Computed values

At the DFT-HSE06 level, ZrNBr (Pmmn) shows a calculated least direct gap of 2.88 eV.
At the DFT-HSE06 level, Cr₂SeS (C2, #5) shows a band gap by HSE06 of 1.62 eV.
According to DFT-r2SCAN, LiCuZrS₃ (Cmc2₁, #36) (remark: without LO-TO splitting) has a top optical phonon of 349 cm⁻¹.
At the DFT-r2SCAN level, ThZrBi (I4/mmm, #139) shows a plasma energy in r2SCAN of 2.96 eV, a resistivity at 300 K of a square wire 8 nm wide in r2SCAN of 53.7 μΩ cm, a phonon-limited resistivity at 77 K by Ziman's formula in r2SCAN of 8.12 μΩ cm, a rise of the phonon-limited resistivity with temperature at 300 K in r2SCAN of 0.35 % per K, a Drude lifetime of the electrons at 300 K of 13.1 fs and a ratio of the highest to the lowest resistivity by direction in r2SCAN of 3.7.
At the r2SCAN with spin-orbit coupling level, Na₅BaPbBi (R3m, #160) shows an inversion energy by r2SCAN (negative if inverted) of -0.46 eV.
At the HSE06 with spin-orbit coupling level, Tl2Te3(PF6)2 (P1) shows a Rashba coefficient of the conduction edge in HSE06 of 0.70 eV Å, a share of the conduction edge's spins on one axis in HSE06 of 99 %, an overall share of the conduction edge's spins on one axis in HSE06 of 97 %, a valley splitting of the valence edge in HSE06 of 0.000 meV and an excess of the least direct gap over the band gap with spin-orbit coupling in HSE06 of 0.21 eV.
According to r2SCAN+rVV10, Sr₂H₂IBr (P4mm, #99) has a change of the mean refractive index with pressure of 23.72 10⁻³ per GPa, a largest stress-optic coefficient of 8.11 per TPa, a largest acousto-optic figure of merit for longitudinal sound of 37.7 10⁻¹⁵ s³/kg and a largest Brillouin figure n⁷p²/ρv of 299.6 10⁻⁹ m² s/kg.
According to DFT-r2SCAN, Cs₂K₇O₃I₃ (P4/mmm, #123) has an electronic permittivity of 3.03, a lowest optical vibration at Γ of 24 cm⁻¹, a highest vibration at Γ, with the longitudinal shift of 310 cm⁻¹ and a frequency of K in step with its own copies of 107 cm⁻¹.